## Sc4MoAl3 (I4/mmm, tetragonal), neutral point defect V_Al (8-fold site), periodic cell with 32 atoms
r2SCAN results
average outward displacement of the defect's nearest neighbors: -0.080 Å
maximum host-atom displacement Δr_max: 0.082 Å

## BaPd2Ga (100) surface (Pmmn, orthorhombic), film 8.7 angstroms in thickness
PBEsol results
mean density of states in a window of roughly ±0.2 eV centred on EF: 0.417 states/eV per atom